Simulation summary

ordered Zr0.5Hf0.5Fe2 (F-43m, #216) was studied in GGA-PBEsol, where its mean atomic volume equals 13.7 Å^3/atom.